{"formula": "freestanding Hf₀.₅Zr₀.₅O₂ membrane with (001) faces and 6 cation layers, derived from the tetragonal P42/nmc polymorph", "case": "Miller indices referred to a 3.6 × 3.6 × 5.2 Å cell, alternating Hf and Zr planes, 1 NH₃ adsorbed per 26 Å² cell on each surface", "xc": "r2SCAN on r2SCAN+rVV10 geometries", "remark": "not checked against measurements", "energy of the crystal that it was cut from relative to the bulk monoclinic (P21/c) phase [meV per cation]": 113.7}
{"formula": "a free-standing (100) film of 8 cation layers cut from tetragonal (P42/nmc) HfO2", "case": "indexed on a 3.6 × 3.6 × 5.2 Å cell, with 3 × (O replaced by NH) on each face per 37 Å² cell", "xc": "LDA on r2SCAN+rVV10 geometries", "remark": "not checked against measurements", "energy of the crystal that it was cut from relative to the bulk monoclinic (P21/c) phase [meV per cation]": 114.6}
{"formula": "a free-standing (110) film of 6 cation layers cut from tetragonal (P42/nmc) ZrO2", "case": "indexed on a 3.6 × 3.6 × 5.2 Å cell, with 1 × (O replaced by NH) on each face per 26 Å² cell", "xc": "r2SCAN on r2SCAN+rVV10 geometries", "remark": "not checked against measurements", "energy of the crystal that it was cut from relative to the bulk monoclinic (P21/c) phase [meV per cation]": 79.8}